{"compound": "Co2Mo2Si3Ge", "space_group": "P4mm", "method": "LDA", "density of states within about 0.2 eV of the Fermi level [states/eV per atom]": 0.765}
{"compound": "Hf4ZrRh", "space_group": "P4/mmm", "system": "+0.5% uniaxial strain along [001]", "method": "PBEsol", "density of states within about 0.2 eV of the Fermi level [states/eV per atom]": 1.015, "energy relative to the unstrained cell [meV/atom]": 0.023, "uniaxial stress, positive in tension [GPa]": 0.325}
{"compound": "indium suboxide (In2O)", "space_group": "R-3m", "method": "rev-vdW-DF2", "remark": "doubtful: it relaxed to a cell whose proportions differ from the given one's by over 8%", "density of states within about 0.2 eV of the Fermi level [states/eV per atom]": 0.176}
{"compound": "RuNi4Al5", "space_group": "P4/mmm", "system": "-0.75% uniaxial strain along [001]", "method": "LDA", "density of states within about 0.2 eV of the Fermi level [states/eV per atom]": 0.473}
{"compound": "Pt2Ni2CuRu3", "space_group": "I4mm", "method": "HISS", "density of states within about 0.2 eV of the Fermi level [states/eV per atom]": 0.823}
{"compound": "CaAuP", "space_group": "I-4m2", "method": "HSE06", "density of states within about 0.2 eV of the Fermi level [states/eV per atom]": 0.151, "shear modulus (Hill average) [GPa]": 28.88, "Young's modulus (Hill average) [GPa]": 77.23, "elastic constant C11 [GPa]": 125.7, "elastic constant C12 [GPa]": 42.47, "elastic constant C13 [GPa]": 55.21}
{"compound": "Rb3RhO4", "space_group": "I4/mmm", "system": "-3% uniaxial strain along [100]", "method": "PBEsol+SOC", "density of states within about 0.2 eV of the Fermi level [states/eV per atom]": 0.547, "largest spin moment on one atom [μB]": 0.882, "largest orbital moment on one atom, in size [μB]": 0.008}
{"compound": "AgCu8", "space_group": "R-3", "method": "LDA", "density of states within about 0.2 eV of the Fermi level [states/eV per atom]": 0.291}